Computed values

Within transition-state theory on optB88-vdW//r2SCAN+rVV10 (no better than guessing on published processes), the initial uptake of MoO2Cl2 after the inhibitor aniline (100 Pa; a full layer wherever it stays) on bare Mo(110) versus 4H-SiC(0001), with one OH on each top Si atom (precursor at 10 Pa) (remark: r2SCAN+rVV10 missed its lab check on sticking probabilities; first steps on ideal surfaces, not a film's selectivity; the limits are for a further step that takes 1 s or no time; this approach missed its lab check on selectivity; uptake on Mo(110) may be too high; uptake on hydroxylated SiC is rough) is found to have a lower limit of log10 of the uptake rate on Mo(110) over that on hydroxylated SiC (250 °C) of -2.2, a lower limit of log10 of the uptake rate on Mo(110) over that on hydroxylated SiC (400 °C) of -1.5, a lower limit of log10 of the uptake rate on Mo(110) over that on hydroxylated SiC (550 °C) of -1.1, a upper limit of log10 of the uptake rate on Mo(110) over that on hydroxylated SiC (250 °C) of 7.3, a upper limit of log10 of the uptake rate on Mo(110) over that on hydroxylated SiC (400 °C) of 5.9 and a upper limit of log10 of the uptake rate on Mo(110) over that on hydroxylated SiC (550 °C) of 5.0.